Calculated properties

With r²SCAN+rVV10 with HSE06 band edges, we obtain for SrFI on HgI2 (remark: this method failed a lab check: barrier for holes) a valence band step from SrFI to HgI2 of 0.738 eV.